Calculated properties

aluminum antimonate (I4$_1$md, No. 109), temperature: 300, mass of: Sb, mass: 180.9
functional: Boltzmann equation in PET-MAD, on a structure that the potential relaxed and DFT didn't, with Sb's mass set to 180.9
orientationally averaged κ$_{ph}$ at room temperature from the BTE with a machine-learned force field and an artificial mass for one element: 24.76 W/m·K
κ$_L$ along the highest-κ$_L$ direction with one element's mass modified (BTE, MLIP, 300 K): 30.32 W/m·K
smallest principal value of the MLIP-based BTE lattice thermal conductivity tensor at room temperature with the mass of one element artificially altered: 21.97 W/m·K
κ$_L$,max/κ$_L$,min at room temperature with the mass of one element altered (MLIP, BTE): 1.38
MLIP-BTE mean phonon thermal conductivity κ$_{ph}$ at room temperature with no isotopic disorder and the atomic mass of one element replaced: 25.00 W/m·K
mean relative phonon linewidth at room temperature (BTE, machine-learning potential, one element's mass changed): 0.83 %

lead tellurite (P4$_1$, No. 76), temperature: 300, mass of: Te, mass: 209.0
functional: Boltzmann equation in PET-MAD, on a structure that the potential relaxed and DFT didn't, with Te's mass set to 209
orientationally averaged κ$_{ph}$ at room temperature from the BTE with a machine-learned force field and an artificial mass for one element: 0.64 W/m·K
κ$_L$ along the highest-κ$_L$ direction with one element's mass modified (BTE, MLIP, 300 K): 0.65 W/m·K
smallest principal value of the MLIP-based BTE lattice thermal conductivity tensor at room temperature with the mass of one element artificially altered: 0.62 W/m·K
κ$_L$,max/κ$_L$,min at room temperature with the mass of one element altered (MLIP, BTE): 1.05
MLIP-BTE mean phonon thermal conductivity κ$_{ph}$ at room temperature with no isotopic disorder and the atomic mass of one element replaced: 0.64 W/m·K
mean relative phonon linewidth at room temperature (BTE, machine-learning potential, one element's mass changed): 7.75 %

Al$_2$SnO$_4$ (Ama2, No. 40), temperature: 300, mass of: Sn, mass: 207.2
functional: Boltzmann equation in PET-MAD, on a structure that the potential relaxed and DFT didn't, with Sn's mass set to 207.2
orientationally averaged κ$_{ph}$ at room temperature from the BTE with a machine-learned force field and an artificial mass for one element: 4.79 W/m·K
κ$_L$ along the highest-κ$_L$ direction with one element's mass modified (BTE, MLIP, 300 K): 5.32 W/m·K
smallest principal value of the MLIP-based BTE lattice thermal conductivity tensor at room temperature with the mass of one element artificially altered: 4.09 W/m·K
κ$_L$,max/κ$_L$,min at room temperature with the mass of one element altered (MLIP, BTE): 1.30
MLIP-BTE mean phonon thermal conductivity κ$_{ph}$ at room temperature with no isotopic disorder and the atomic mass of one element replaced: 4.86 W/m·K
mean relative phonon linewidth at room temperature (BTE, machine-learning potential, one element's mass changed): 1.55 %

LiScSn (F$\bar{4}$3m, No. 216), temperature: 300, grain: 50, mass of: Li, mass: 14.0
functional: Boltzmann equation in PET-MAD, on a structure that the potential relaxed and DFT didn't, with Li's mass set to 14
orientationally averaged κ$_{ph}$ at room temperature from the BTE with a machine-learned force field and an artificial mass for one element: 7.96 W/m·K
κ$_L$ along the highest-κ$_L$ direction with one element's mass modified (BTE, MLIP, 300 K): 7.96 W/m·K
smallest principal value of the MLIP-based BTE lattice thermal conductivity tensor at room temperature with the mass of one element artificially altered: 7.96 W/m·K
κ$_L$,max/κ$_L$,min at room temperature with the mass of one element altered (MLIP, BTE): 1.00
MLIP-BTE mean phonon thermal conductivity κ$_{ph}$ at room temperature with no isotopic disorder and the atomic mass of one element replaced: 8.33 W/m·K
mean relative phonon linewidth at room temperature (BTE, machine-learning potential, one element's mass changed): 1.21 %

LaMnGaO$_5$ (Pbam, No. 55), temperature: 300, mass of: La, mass: 209.0
functional: Boltzmann equation in PET-OMat, on a structure that the potential relaxed and DFT didn't, with La's mass set to 209
orientationally averaged κ$_{ph}$ at room temperature from the BTE with a machine-learned force field and an artificial mass for one element: 8.34 W/m·K
MLIP-BTE mean phonon thermal conductivity κ$_{ph}$ at room temperature with no isotopic disorder and the atomic mass of one element replaced: 8.36 W/m·K
mean relative phonon linewidth at room temperature (BTE, machine-learning potential, one element's mass changed): 1.55 %
κ$_C$/(κ$_P$ + κ$_C$) at room temperature (MLIP-based phonon BTE, mass substitution on one element): 5.10 %
proportion of heat-carrying phonon scattering due to 4-phonon interactions at room temperature (Peierls-Boltzmann equation, machine-learning force field, one element assigned a different mass): 3.7 %
phonon mean free path at 50% cumulative lattice thermal conductivity at room temperature (BTE, machine-learning potential, one element's mass changed): 60.1 nm

Ba2CaSc2S6 (C2/c), temperature: 300, mass of: Ca, mass: 173.0
functional: Boltzmann equation in PET-MAD, on a structure that the potential relaxed and DFT didn't, with Ca's mass set to 173
orientationally averaged κ$_{ph}$ at room temperature from the BTE with a machine-learned force field and an artificial mass for one element: 0.91 W/m·K
κ$_L$ along the highest-κ$_L$ direction with one element's mass modified (BTE, MLIP, 300 K): 1.52 W/m·K
smallest principal value of the MLIP-based BTE lattice thermal conductivity tensor at room temperature with the mass of one element artificially altered: 0.54 W/m·K
κ$_L$,max/κ$_L$,min at room temperature with the mass of one element altered (MLIP, BTE): 2.83
MLIP-BTE mean phonon thermal conductivity κ$_{ph}$ at room temperature with no isotopic disorder and the atomic mass of one element replaced: 0.91 W/m·K
mean relative phonon linewidth at room temperature (BTE, machine-learning potential, one element's mass changed): 4.94 %

Lu2Br5F (C2), temperature: 300, mass of: F, mass: 126.9
functional: Boltzmann equation in PET-MAD, on a structure that the potential relaxed and DFT didn't, with F's mass set to 126.9
orientationally averaged κ$_{ph}$ at room temperature from the BTE with a machine-learned force field and an artificial mass for one element: 0.56 W/m·K
κ$_L$ along the highest-κ$_L$ direction with one element's mass modified (BTE, MLIP, 300 K): 0.66 W/m·K
smallest principal value of the MLIP-based BTE lattice thermal conductivity tensor at room temperature with the mass of one element artificially altered: 0.49 W/m·K
κ$_L$,max/κ$_L$,min at room temperature with the mass of one element altered (MLIP, BTE): 1.36
MLIP-BTE mean phonon thermal conductivity κ$_{ph}$ at room temperature with no isotopic disorder and the atomic mass of one element replaced: 0.56 W/m·K
mean relative phonon linewidth at room temperature (BTE, machine-learning potential, one element's mass changed): 3.17 %

CsLuMg2Se4 (P-3m1), temperature: 300, mass of: Cs, mass: 39.1
functional: Boltzmann equation in PET-MAD, on a structure that the potential relaxed and DFT didn't, with Cs's mass set to 39.1
orientationally averaged κ$_{ph}$ at room temperature from the BTE with a machine-learned force field and an artificial mass for one element: 5.03 W/m·K
κ$_L$ along the highest-κ$_L$ direction with one element's mass modified (BTE, MLIP, 300 K): 6.63 W/m·K
smallest principal value of the MLIP-based BTE lattice thermal conductivity tensor at room temperature with the mass of one element artificially altered: 1.81 W/m·K
κ$_L$,max/κ$_L$,min at room temperature with the mass of one element altered (MLIP, BTE): 3.67
MLIP-BTE mean phonon thermal conductivity κ$_{ph}$ at room temperature with no isotopic disorder and the atomic mass of one element replaced: 5.24 W/m·K
mean relative phonon linewidth at room temperature (BTE, machine-learning potential, one element's mass changed): 1.20 %

CoAl5(BO3)6 (P-3), temperature: 300, mass of: Co, mass: 27.0
functional: Boltzmann equation in PET-MAD, on a structure that the potential relaxed and DFT didn't, with Co's mass set to 27
orientationally averaged κ$_{ph}$ at room temperature from the BTE with a machine-learned force field and an artificial mass for one element: 37.56 W/m·K
κ$_L$ along the highest-κ$_L$ direction with one element's mass modified (BTE, MLIP, 300 K): 37.66 W/m·K
smallest principal value of the MLIP-based BTE lattice thermal conductivity tensor at room temperature with the mass of one element artificially altered: 37.36 W/m·K
κ$_L$,max/κ$_L$,min at room temperature with the mass of one element altered (MLIP, BTE): 1.01
MLIP-BTE mean phonon thermal conductivity κ$_{ph}$ at room temperature with no isotopic disorder and the atomic mass of one element replaced: 37.95 W/m·K
mean relative phonon linewidth at room temperature (BTE, machine-learning potential, one element's mass changed): 0.55 %

AgCu$_2$TaSe$_4$ (P$\bar{4}$2m, No. 111), temperature: 300, mass of: Ag, mass: 6.9
functional: Boltzmann equation in PET-MAD, on a structure that the potential relaxed and DFT didn't, with Ag's mass set to 6.9
orientationally averaged κ$_{ph}$ at room temperature from the BTE with a machine-learned force field and an artificial mass for one element: 3.50 W/m·K
κ$_L$ along the highest-κ$_L$ direction with one element's mass modified (BTE, MLIP, 300 K): 4.00 W/m·K
smallest principal value of the MLIP-based BTE lattice thermal conductivity tensor at room temperature with the mass of one element artificially altered: 2.50 W/m·K
κ$_L$,max/κ$_L$,min at room temperature with the mass of one element altered (MLIP, BTE): 1.60
MLIP-BTE mean phonon thermal conductivity κ$_{ph}$ at room temperature with no isotopic disorder and the atomic mass of one element replaced: 3.53 W/m·K
mean relative phonon linewidth at room temperature (BTE, machine-learning potential, one element's mass changed): 3.31 %

CaMgZnSbAs (P3m1, No. 156), temperature: 300, mass of: Ca, mass: 24.3
functional: Boltzmann equation in PET-MAD, on a structure that the potential relaxed and DFT didn't, with Ca's mass set to 24.3
orientationally averaged κ$_{ph}$ at room temperature from the BTE with a machine-learned force field and an artificial mass for one element: 3.43 W/m·K
κ$_L$ along the highest-κ$_L$ direction with one element's mass modified (BTE, MLIP, 300 K): 3.97 W/m·K
smallest principal value of the MLIP-based BTE lattice thermal conductivity tensor at room temperature with the mass of one element artificially altered: 2.35 W/m·K
κ$_L$,max/κ$_L$,min at room temperature with the mass of one element altered (MLIP, BTE): 1.69
MLIP-BTE mean phonon thermal conductivity κ$_{ph}$ at room temperature with no isotopic disorder and the atomic mass of one element replaced: 3.47 W/m·K
mean relative phonon linewidth at room temperature (BTE, machine-learning potential, one element's mass changed): 1.94 %

Ba$_5$Ge$_2$W$_2$O$_{15}$ (P$\bar{3}$m1, No. 164), temperature: 300, mass of: Ge, mass: 178.5
functional: Boltzmann equation in PET-MAD, on a structure that the potential relaxed and DFT didn't, with Ge's mass set to 178.5
orientationally averaged κ$_{ph}$ at room temperature from the BTE with a machine-learned force field and an artificial mass for one element: 2.12 W/m·K
κ$_L$ along the highest-κ$_L$ direction with one element's mass modified (BTE, MLIP, 300 K): 2.57 W/m·K
smallest principal value of the MLIP-based BTE lattice thermal conductivity tensor at room temperature with the mass of one element artificially altered: 1.20 W/m·K
κ$_L$,max/κ$_L$,min at room temperature with the mass of one element altered (MLIP, BTE): 2.14
MLIP-BTE mean phonon thermal conductivity κ$_{ph}$ at room temperature with no isotopic disorder and the atomic mass of one element replaced: 2.12 W/m·K
mean relative phonon linewidth at room temperature (BTE, machine-learning potential, one element's mass changed): 5.89 %

Ca3VO4 (Pm-3m), temperature: 300, mass of: Ca, mass: 173.0
functional: Boltzmann equation in PET-OMat, on a structure that the potential relaxed and DFT didn't, with Ca's mass set to 173
orientationally averaged κ$_{ph}$ at room temperature from the BTE with a machine-learned force field and an artificial mass for one element: 10.18 W/m·K
κ$_L$ along the highest-κ$_L$ direction with one element's mass modified (BTE, MLIP, 300 K): 10.18 W/m·K
smallest principal value of the MLIP-based BTE lattice thermal conductivity tensor at room temperature with the mass of one element artificially altered: 10.18 W/m·K
κ$_L$,max/κ$_L$,min at room temperature with the mass of one element altered (MLIP, BTE): 1.00
MLIP-BTE mean phonon thermal conductivity κ$_{ph}$ at room temperature with no isotopic disorder and the atomic mass of one element replaced: 10.45 W/m·K
mean relative phonon linewidth at room temperature (BTE, machine-learning potential, one element's mass changed): 5.15 %

Mn$_2$AlHfSiN$_5$ (P2$_1$, No. 4), temperature: 300, grain: 20, mass of: Hf, mass: 40.0
functional: Boltzmann equation in PET-OMat, on a structure that the potential relaxed and DFT didn't, with Hf's mass set to 40
remark: without scattering by spins
orientationally averaged κ$_{ph}$ at room temperature from the BTE with a machine-learned force field and an artificial mass for one element: 13.43 W/m·K
κ$_L$ along the highest-κ$_L$ direction with one element's mass modified (BTE, MLIP, 300 K): 14.62 W/m·K
smallest principal value of the MLIP-based BTE lattice thermal conductivity tensor at room temperature with the mass of one element artificially altered: 11.73 W/m·K
κ$_L$,max/κ$_L$,min at room temperature with the mass of one element altered (MLIP, BTE): 1.25
MLIP-BTE mean phonon thermal conductivity κ$_{ph}$ at room temperature with no isotopic disorder and the atomic mass of one element replaced: 13.45 W/m·K
κ$_L$ along a at room temperature (MLIP + BTE, one element's mass changed): 14.48 W/m·K

Pt2SnS6 (P-31m), temperature: 300, mass of: Sn, mass: 178.5
functional: Boltzmann equation in PET-MAD, on a structure that the potential relaxed and DFT didn't, with Sn's mass set to 178.5
orientationally averaged κ$_{ph}$ at room temperature from the BTE with a machine-learned force field and an artificial mass for one element: 20.53 W/m·K
MLIP-BTE mean phonon thermal conductivity κ$_{ph}$ at room temperature with no isotopic disorder and the atomic mass of one element replaced: 22.01 W/m·K
mean relative phonon linewidth at room temperature (BTE, machine-learning potential, one element's mass changed): 0.64 %
κ$_C$/(κ$_P$ + κ$_C$) at room temperature (MLIP-based phonon BTE, mass substitution on one element): 0.98 %
proportion of heat-carrying phonon scattering due to 4-phonon interactions at room temperature (Peierls-Boltzmann equation, machine-learning force field, one element assigned a different mass): 3.6 %
phonon mean free path at 50% cumulative lattice thermal conductivity at room temperature (BTE, machine-learning potential, one element's mass changed): 111.7 nm

KBaGeNbO$_6$ (F$\bar{4}$3m, No. 216), temperature: 300, mass of: Ba, mass: 87.6
functional: Boltzmann equation in PET-MAD, on a structure that the potential relaxed and DFT didn't, with Ba's mass set to 87.6
orientationally averaged κ$_{ph}$ at room temperature from the BTE with a machine-learned force field and an artificial mass for one element: 10.01 W/m·K
κ$_L$ along the highest-κ$_L$ direction with one element's mass modified (BTE, MLIP, 300 K): 10.01 W/m·K
smallest principal value of the MLIP-based BTE lattice thermal conductivity tensor at room temperature with the mass of one element artificially altered: 10.01 W/m·K
κ$_L$,max/κ$_L$,min at room temperature with the mass of one element altered (MLIP, BTE): 1.00
MLIP-BTE mean phonon thermal conductivity κ$_{ph}$ at room temperature with no isotopic disorder and the atomic mass of one element replaced: 10.11 W/m·K
mean relative phonon linewidth at room temperature (BTE, machine-learning potential, one element's mass changed): 1.80 %